Calculated properties

Within DFT-r2SCAN, the neutral oxygen vacancy in perovskite Mn4Cu3NdO12 (remark: 4f moments left out) is found to have a change of the net moment by a vacancy of 2 μB. Within DFT-r2SCAN, V<sub>6</sub>CrSi in No. 200 is found to have a bulk modulus of 186 GPa. Within r2SCAN+rVV10, ScTi2N2 in Immm is found to have a bulk modulus of 185 GPa. Within r2SCAN+rVV10, the (101) surface of KSrVO4 in Pnma is found to have a surface energy of 0.70 J/m². DyWO<sub>4</sub> in No. 13 was studied in HSE06+D3, where its density equals 9.61 g/cm³ and its energy above competing phases equals 60 meV/atom. Within DFT-r2SCAN, PbTa<sub>2</sub>O<sub>6</sub> in No. 62 is found to have a density of 9.15 g/cm³, an energy above competing phases of 0 meV/atom and a cohesive energy of 6.74 eV/atom. Within r2SCAN+rVV10, Cd<sub>2</sub>Sn<sub>2</sub>SbP<sub>3</sub> (20-1) in No. 5 (remark: may be polar) is found to have a surface energy of 0.78 J/m². Ca on Sm's site in SmBi2O4Br in P4/mmm was studied in the study of a defect (r2SCAN, against HSE06's band edges, with one trapped carrier's self-interaction removed), where its defect's formation energy in mid-gap, under the growth that favours it equals 0.36 eV. CaCoTi(PO<sub>4</sub>)<sub>3</sub> in No. 161 was studied in r2SCAN+U, where its shear modulus equals 54 GPa and its Young's modulus equals 142 GPa. Ca<sub>3</sub>Co<sub>2</sub>V<sub>3</sub>O<sub>12</sub> in No. 15 was studied in r2SCAN+U, where its energy of formation equals -2.62 eV per atom. Gd<sub>6</sub>Zn<sub>23</sub> (111) in No. 225 was studied in DFT-r2SCAN, where its surface energy equals 1.25 J/m². Zr<sub>6</sub>CN in No. 163 (ion: Cu, by: interstitial, directions: 1) was studied in a learned potential (on structures that it relaxed and DFT didn't), where its migration barrier for interstitial Cu along the easiest path, by a learned potential equals 2.03 eV.